Calculated properties

hcp Ru (202̄1)[12̄10] symmetrical tilt grain boundary containing W, replacing Ru, 4.18 solute atoms per nm²
functional: LAK + Landauer transport
remark: the same calculation in r2SCAN missed its lab check on pure metals' clean boundaries; may not be converged
specific resistance added to the clean boundary's: 0.089 fΩ m²
specific resistance: 0.555 fΩ m²
mean electron reflection probability: 45.5 %
Landauer conductance per area: 0.8195 ×10¹⁵ S/m²

InGaZnO₄ in a low-density amorphous state at 5.24 g/cm³, In atom (bonded to 5 O; 3.81 Å from the defect) at an O vacancy holding two H (charge +2; as one H on metal and a hydroxyl; the missing O was bonded to 2 In and 1 Ga; nearest metals Ga at 1.8 Å, In at 2.3 Å, In at 2.4 Å, Ga at 3.2 Å and In at 3.4 Å)
functional: HSE06 on r2SCAN geometries
remark: such values missed their lab check, which had only other elements; a learned potential made the glass
quadrupole coupling C_Q of ¹¹⁵In: 237 MHz

cubic Laves phase SrPd₂, r2SCAN lattice parameters and atomic positions
functional: hybrid DFT (HSE06)
ballistic conductance per area (across the (001) plane): 0.248 ×10¹⁵ S/m²
ballistic conductance per area (across the (110) plane): 0.246 ×10¹⁵ S/m²
ballistic conductance per area (across the (111) plane): 0.256 ×10¹⁵ S/m²

isolated Xe⁰–Re⁰ atom pair, lowest state found, head-on (180° c.m. scattering), c.m. energies
functional: scalar-relativistic CCSD(T)
remark: not checked against measurements
distance of closest approach (at 300 eV): 1.024 Å
distance of closest approach (at 1000 eV): 0.762 Å
distance of closest approach (at 3000 eV): 0.560 Å

Al-adatom (2 × 2) structure of the clean AlN(0001) surface, neutral In atom on Al's site, calculated in a cell of 1.00 square nanometers
functional: rev-vdW-DF2//r2SCAN+rVV10
remark: r2SCAN+rVV10 missed its lab check
segregation energy from the fifth atomic layer to an adatom's place (negative if favourable): -3.84 eV
segregation energy from the fifth atomic layer to the top atomic layer (a site that bears an adatom) (negative if favourable): -1.89 eV
segregation energy from the fifth atomic layer to the top atomic layer (a threefold site) (negative if favourable): -1.87 eV
segregation energy from the fifth atomic layer to the third atomic layer (negative if favourable): -0.09 eV

chromium-doped tetragonal Hf₀.₅Zr₀.₅O₂ (space group P42/nmc) with Cr on 18.8% of its cation sites and compensating vacancies on 4.69% of its O sites, stress-free, Hf₁₃Zr₁₃Cr₆O₆₁ SQS supercell, one configuration
functional: DFT (PBEsol)
remark: not checked against measurements; the tetragonal cell is distorted, and is tetragonal only on average; the gap is narrow, which makes responses unsure
mean optical permittivity: 5.63

intermetallic LiRhIn₂ (Fm3̄m, #225), r2SCAN lattice parameters and atomic positions
functional: PBEsol + Boltzmann transport with a constant mean free path
remark: the same calculation in r2SCAN missed its lab check
ordinary weak-field Hall coefficient at 295 K (negative if electron-like): 0.766 ×10⁻¹⁰ m³/C

HCOOH on Br/Mo(110) at an Br precoverage of 5.3 atoms/nm², 1.12 nm² of surface per periodic cell
functional: RPBE//rev-vdW-DF2
remark: the same calculation in rev-vdW-DF2 missed its lab check on clean surfaces; the layer rearranges into a higher form than its reference, and a lower one may exist
adsorption energy (negative if bound): 0.17 eV
change in adsorption energy from the clean surface (positive if weaker): 0.84 eV